Computed values

amorphous Ga-Zn mixed oxide with a molar Ga-to-Zn ratio of 1:2, O vacancy holding one H (charge 0; as H on metal; the missing O was bonded to 1 Ga and 2 Zn; nearest metals Zn at 1.7 Å, Ga at 1.9 Å, Zn at 2.3 Å, Zn at 3.2 Å and Zn at 3.4 Å)
functional: LAK on r2SCAN geometries
remark: not checked against measurements; a learned potential made the glass; it may ionize in a larger cell; this form is never the stable one in HSE06
In, Ga and H hyperfine-induced ESR width (SD of the full spectrum about its centre): 83.8 mT
standard deviation σ of the entire In, Ga and H hyperfine pattern in ESR after removing the nucleus with the largest contribution: 3.0 mT
spin participation ratio (as a fraction of a cell of about 160 atoms): 0.039

tetragonal perovskite O3PbTi, Pd interstitial defect
functional: DD-RSH-CAM
remark: a lower state may be missing; this method missed its lab check on levels
emission linewidth at 300 K for hole capture by the +1 charge state: 0.72 eV

Cu_Co at the Σ3 (112)[1-10] STGB in fluorite-structured CoSi2, solute concentration at the boundary of 1 atom/1.04 nm²
functional: DFT (r2SCAN)
remark: not checked against measurements
lowest segregation energy, referenced to a substitutional site in bulk CoSi2 (negative values favour segregation): -0.20 eV

overall reaction ScBr3(g) + (5/2) SiH3Cl(g) = ScSi(s) + (3/2) SiBr2(g) + (5/2) H2(g) + (5/2) HCl(g)
functional: r2SCAN+rVV10//rev-vdW-DF2
remark: this method missed its lab check, putting depositions too far uphill
electronic contribution to the reaction energy: 4.73 eV
ΔG_rxn (200 °C, each gas at 1 bar): 2.97 eV
ΔG_rxn (300 °C, each gas at 1 bar): 2.64 eV
ΔG_rxn (400 °C, each gas at 1 bar): 2.30 eV

C on O's site in a stack of amorphous HfO2 between TiN(001) electrodes, 2.3 Å from the electrode's outer plane at interface 1, at a site bonded to 2 Hf + 1 Ti, 8.6×10¹³ per cm²
functional: DFT (r2SCAN)
remark: one site in one model; includes another atom's leaving its site; includes a wider rearrangement of the stack; another form of the defect shifts it differently; only its sign was checked against measurements
ΔΦe, positive for increasing effective work function: 0.44 eV

HfSSe/GaSe (top/bottom) heterobilayer, AbbA CbA, HfSSe layer sequence S-Hf-Se from below, bottom-up stacking notation, uppercase anions, strained into a commensurate 1×1 cell
functional: rev-vdW-DF2
remark: not checked against measurements
VBM relative to the vacuum level above: -5.998 eV
conduction band edge with respect to the vacuum level above the slab: -5.203 eV

phosphorus substituting for silicon with added hydrogen close to the interface between HfSiO4 and Si(001), interface 1 (HfSiO4 on the upper Si(001) face), 3.2 Å into the Si
functional: DFT (r2SCAN)
remark: one site in one model; not checked against measurements
energy released on capture of an interstitial H atom from 7.9 Å inside the Si with the Fermi level midway between the VBM and CBM of Si: 0.98 eV
hydrogen binding energy relative to its interstitial position 7.9 Å into the silicon (Fermi energy at the conduction-band minimum of Si, positive if favourable): 1.33 eV

amorphous SiO2 surface model (OH coverage = 4.1 nm⁻²), band of the O-H stretch of hydrogen-bonded OH bonded to Si (the lower in wavenumber of 2 such; 2 modes per cell) at the reacting site after the step O-H* + Si(nPr)(OMe)3 → O-Si(OMe)3* + C3H8, slab model with a cell area of 1.5 nm²
functional: rev-vdW-DF2
remark: not checked against measurements; one small patch, and a learned potential made the glass; the product may have lower forms
integrated IR absorption intensity per cell, polarised along the surface normal: 170 km/mol

amorphous In-Zn mixed oxide with a molar In-to-Zn ratio of 1:5, Zn atom (bonded to 4 O; 3.78 Å from the defect) at interstitial H (charge -1; as a hydroxyl; nearest metals Zn at 2.3 Å, Zn at 2.5 Å, Zn at 2.5 Å, Zn at 2.5 Å and In at 2.8 Å)
functional: DFT (r2SCAN)
remark: such values missed their lab check; a learned potential made the glass; it may ionize in a larger cell; metals trap two of the electrons, and in HSE06 such forms are almost never as stable as charge +1; includes a lasting rearrangement of the glass
C_Q (e²qQ/h) of ⁶⁷Zn: 11.6 MHz
EFG asymmetry parameter η: 0.55

OH-covered a-Ta2O5 with 4.7 OH nm⁻², reaction O-Zr(C5H5)(NMe2)2* + H2O → O-Zr(C5H5)(NMe2)(OH)* + HNMe2 (co-reactant's ligand exchange; following O-H* + ZrCp(NMe2)3 → O-Zr(C5H5)(NMe2)2* + HNMe2; the grafted Zr is bonded to one O of the surface; one surface proton has also moved), 1.27 nm² simulation cell
functional: ωB97M-V//r2SCAN+rVV10
remark: not checked against measurements; one patch of a glass that a learned potential made; the starting surface has a lower form
pre-reaction adsorption energy, negative when bound: -1.03 eV
reaction energy at the most stable site found, from separated reactants to separated products: -0.58 eV

bare β-Ga2O3(010), ordered monolayer of the sulfonic acid C12H26O3S (R-SO3H → RSO3* + H*, R = dodecyl, H* on a surface anion), 2.91 molecules per nm², 2 per cell
functional: r2SCAN+rVV10 on rev-vdW-DF2 geometries
remark: not checked against measurements; the uncoated surface has a lower, rebuilt form
per-molecule reaction energy ΔEr (from the uncoated surface and gaseous reactant, ΔEr < 0 favorable): -4.13 eV

AlN(10-10) passivated with one OH group on every outermost Al and one H atom on every outermost N, band of the Al-O stretch of OH bonded to Al (mixed with the motion of the slab's own bonds; one mode per cell) at the reacting site after the step O-H* + Hf(NMe2)4 → O-Hf(NMe2)3* + HNMe2, slab model with a cell area of 0.9 nm²
functional: rev-vdW-DF2
remark: the product may have lower forms
harmonic vibrational wavenumber ν̃: 761 cm-1